Computed values

| crystal | system | functional | remark | result |
|---|---|---|---|---|
| InGaAs2(112) [zincblende (110)]/AgInS2(110) stack, lattice match 2 | - | r2SCAN+rVV10 with HSE06 band edges | not checked against measurements | valence offset (film less substrate) 0.97 eV; conduction offset (film less substrate) 0.07 eV |
| ZrGe2/diamond(110) | - | r²SCAN | - | interface energy 3.50 J/m² |
| Fm-3m ScSe(100) on Fm-3m Fe3Si(100) | - | r2SCAN+rVV10 | - | work of separation 1.98 J/m²; shortest distance across 2.72 Å; contact potential -1.33 eV |
| cubic CdSe(110)/CdZnTe2(112) [zincblende (110)] stack | - | HSE | not checked against measurements | valence offset (film less substrate) -0.89 eV; conduction offset (film less substrate) -1.04 eV |
| Na(110) deposited on Zn2SnO4(010) [spinel (110)] | - | r2SCAN+rVV10 | - | shortest distance across 2.17 Å; interface dipole -1.49 eV |
| LiAlGe(110) deposited on LaYO3(100) | - | r2SCAN+rVV10 | - | work of separation 1.76 J/m²; shortest distance across 1.84 Å; interface dipole 1.38 eV |
| V on CdS(0001) | - | r2SCAN with HSE06 band edges | this method failed a lab check: a barrier's change between two contacts on one III–V crystal; this method failed a lab check: a barrier's change between two nitrides or other such compounds on Si or Ge | electron barrier -0.01 eV; hole barrier 2.17 eV |
| GaP(110)/LaGaO3(001) stack | - | r2SCAN+rVV10 with HSE06 band edges | - | valence offset (film less substrate) 3.30 eV; conduction offset (film less substrate) 0.01 eV |
| Er(0001) deposited on SnO2(100) | - | r2SCAN+rVV10 | this method failed a lab check: work of separation | work of separation 5.46 J/m² |
| P-4m2 AlInP2(100) [zincblende (110)] on I-42d ZnSiAs2(110) | - | r2SCAN+rVV10 with HSE06 band edges | not checked against measurements | valence offset (film less substrate) -0.54 eV; conduction offset (film less substrate) -0.04 eV |
| K2Se3(110) contacted by Ag(111) | - | r2SCAN+rVV10 with HSE06 band edges | this method failed a lab check: a barrier's change between two metals on one substrate | electron barrier 0.36 eV; hole barrier 1.13 eV |
| Si(111)/Er3Si5(0001) heterointerface with P atoms occupying Si sites | sheet concentration of 1.3×10¹⁴ atoms/cm² | HSE | a lone dopant may differ; an idealized interface; the same calculation in r2SCAN failed its lab check | electron barrier 0.18 eV; hole barrier 0.97 eV |